Rh6AsP2 [I4/mmm, no. 139]
functional: DFT (r2SCAN)
magnetic moment: 0.00 μ_B/atom

WSe2, doped with 10^20.7 cm⁻³ Nb, grown at 900 °C with anion share 0.5
functional: VASP (PBEsol with hybrid band edges)
log₁₀ of the valence-band hole concentration in cm⁻³: 20.70
log₁₀ of the solute saturation concentration in cm⁻³: 20.69
thermodynamic supersaturation: 0.00688 eV

ordered Sr0.25Ca0.75O [Cmmm, no. 65]
functional: r²SCAN+rVV10
theoretical minimum direct band gap: 3.96 eV

L12 PaIr3
functional: DFT (r2SCAN)
ΔH_f: -0.89 eV/atom

ZrNF [P4/nmm, no. 129]
functional: HSE06+D3
cell volume per atom: 12.8 Å3/atom

LaOsGe2 [P21/m, no. 11]
functional: DFT (r2SCAN)
theoretical E_g: 0.00 eV

NiCuAl2 [Fm-3m]
functional: DFT-PBE
theoretical E_g: 0.00 eV

Y2Ru [I4/mcm, no. 140]
functional: DFT-PBE
signed distance to the hull of all other phases (positive above): 18 meV per atom

CeNi4Cu [P-6m2, no. 187]
functional: DFT (r2SCAN)
remark: the magnetic order is undecided
magnetic moment: 0.02 μ_B/atom

Na2Si3O7 [C2/c]
functional: DFT (r2SCAN)
cell volume per atom: 10.1 Å3/atom

Pb2(BO3)I [P321]
functional: HSE06+D3
theoretical minimum direct band gap: 4.03 eV
crystal density: 6.53 g/cm³
signed distance to the hull of all other phases (positive above): -17 meV per atom

SnSe, doped with 10^18.15 cm⁻³ Na, grown at 325 °C with anion share 1 and 10^−2.5 bar of hydrogen, annealed at 275 °C
functional: HSE (33% exact exchange) defect energies in mass action
log₁₀ of the valence-band hole concentration in cm⁻³: 18.30
thermodynamic supersaturation: -0.157 eV

Sm3Y2Pd2Sb [I-42m, no. 121]
functional: DFT (r2SCAN)
crystal density: 7.55 g/cm³
signed distance to the hull of all other phases (positive above): 27 meV per atom
D(E_F): 0.73 per eV per atom

RbBaInTe3 [Cmcm, no. 63]
functional: hybrid DFT (HSE06)
theoretical E_g: 1.39 eV

Rh3Ta (L12) at Ta richness 0.8
functional: DFT-PBE
mean surface energy ⟨γ⟩: 2.46 J/m²
spread in work function: 349 meV
mean surface stress τ: 1.61 N/m

TaMo [Pm-3m], (111) surface
functional: r²SCAN+rVV10
surface formation energy: 3.64 J/m²